Simulation summary

Calculations on BaHfS₃ (P6₃/mmc, no. 194) with r2SCAN+rVV10 yield a net magnetic moment of 0.00 μB per atom.
Calculations on Sc₅OsZn₄ (R-3m, no. 166) with DFT (r2SCAN) yield a net magnetic moment of 0.00 μB per atom.
With DFT (r2SCAN), we obtain for orthorhombic LaFeO₃ (Pnma, no. 62) a net magnetic moment of 0.00 μB per atom. When it is measured, the saturation moment per atom is 0.0088 μB (orthorhombic perovskite, single crystal, in a saturating field, weak ferromagnetic moment of canted antiferromagnet).
Calculations on Ba₂Cu₆P₃ (P-62m, no. 189) with r2SCAN+rVV10 yield a net magnetic moment of 0.00 μB per atom.
Calculations on Ni₇Ir₃ (C2/m, no. 12) with DFT (r2SCAN) yield a net magnetic moment of 0.81 μB per atom.
Calculations on CsTlMnCl₄ (P4/nmm, no. 129) with r2SCAN+U yield a net magnetic moment of 0.00 μB per atom.
Calculations on Y5Ir2O12 (C2/m) with DFT (r2SCAN) yield a net magnetic moment of 0.00 μB per atom.
With r2SCAN+rVV10, we obtain for AgZnGaS₃ (P2₁, no. 4) a net magnetic moment of 0.00 μB per atom.
Calculations on ordered ZnSe₀.₅S₀.₅ (P-4m2, no. 115) with DFT (r2SCAN) yield a net magnetic moment of 0.00 μB per atom.
Calculations on Li₂NiSn₂ (I4₁/amd, no. 141) with DFT (r2SCAN) yield a net magnetic moment of 0.00 μB per atom.
With DFT (r2SCAN), we obtain for Hf₂ZrN₄ (Cmcm, no. 63) a net magnetic moment of 0.00 μB per atom.
With r2SCAN+rVV10, we obtain for Ba₃TaAs₃O (Pnma, no. 62) a net magnetic moment of 0.00 μB per atom.
Calculations on YSc₂Rh (Pnma, no. 62) with DFT (PBEsol) yield a net magnetic moment of 0.00 μB per atom.
Calculations on Y₄AlN₃ (P6₃/mmc, no. 194) with DFT (r2SCAN) yield a net magnetic moment of 0.00 μB per atom.
Calculations on PaHfCo2 (I4/mmm) with DFT (r2SCAN) yield a net magnetic moment of 0.00 μB per atom.
With DFT (r2SCAN), we obtain for Zr₃Al₂O (P4₁32, no. 213) a net magnetic moment of 0.00 μB per atom.
With r2SCAN+rVV10, we obtain for Ti₇NbN₈ (Fm-3m, no. 225) a net magnetic moment of 0.00 μB per atom.
Calculations on Sc₃P₂Te (Immm, no. 71) with DFT (r2SCAN) yield a net magnetic moment of 0.00 μB per atom.
With DFT (r2SCAN), we obtain for Ni₃RhSi₄ (P2₁/m, no. 11) a net magnetic moment of 0.00 μB per atom.
With DFT (r2SCAN), we obtain for HgTl₅Te₂ (I4/mcm, no. 140) a net magnetic moment of 0.00 μB per atom.
Calculations on GdMn₃V₄O₁₂ (Im-3, no. 204) with r2SCAN+U yield a net magnetic moment of 1.35 μB per atom.
Calculations on V(PO4)F (C2/c) with DFT (r2SCAN) (remark: the magnetic order is undecided) yield a net magnetic moment of 0.14 μB per atom.
Calculations on ZnP4 (P41212) with r2SCAN+rVV10 yield a net magnetic moment of 0.00 μB per atom.
With hybrid DFT (HSE06), we obtain for alpha-LiGaO₂ a net magnetic moment of 0.00 μB per atom.